Simulation summary

Sc$_{2}$TaB$_{6}$ (P6/mmm, no. 191) was studied in DFT (r2SCAN), where its ω$_{p}$ equals 5.08 eV, its rms electron group velocity at E$_{F}$ equals 7.51 ×10⁵ m/s, its ρλ equals 14.5 ×10⁻¹⁶ Ω m², its minimum plasma frequency equals 5.04 eV, its ω$_{p}$,max equals 5.10 eV and its product of bulk resistivity and mean free path (ρ$_{0λ}$) along the optimal axis equals 14.2 ×10⁻¹⁶ Ω m².
BaAu$_{4}$Al$_{8}$Si (P4mm, no. 99) was studied in DFT (r2SCAN), where its calculated band gap including spin-orbit coupling equals 0.00 eV.
Within DFT (r2SCAN), Mg$_{2}$MnPd$_{3}$ (C2/m, no. 12) is found to have a maximum sphere-projected spin moment of 4.19 Bohr magnetons.
Rb$_{2}$KCrH$_{6}$ (Fm-3m, no. 225) was studied in DFT (r2SCAN), where its electron effective mass m* equals 1.00 m₀.